Simulation summary

HSE06 predicts that Mg on the Al site next to Ga on the Al site in θ-aluminium oxide (charge +1, spin 1, on the Al site with 4 O at a mean 1.77 Å and the Al site with 6 O at a mean 1.93 Å, about C1 symmetry) has a net spin magnetization summed over all Al sites of -0.03 electrons, a net spin magnetization summed over all Ga sites of 0.00 electrons, a net spin magnetization summed over all Mg sites of -0.01 electrons and a net spin magnetization summed over all O sites of 2.04 electrons.

DD-PBE0 on HSE06 geometries gives Zn on the Al site next to Ti on the Al site in aluminium nitride (+1 charge state, S = 1/2, symmetry close to Cs) a net spin magnetization summed over all Al sites of 0.00 electrons, a net spin magnetization summed over all N sites of 0.95 electrons, a net spin magnetization summed over all Ti sites of 0.00 electrons and a net spin magnetization summed over all Zn sites of 0.05 electrons.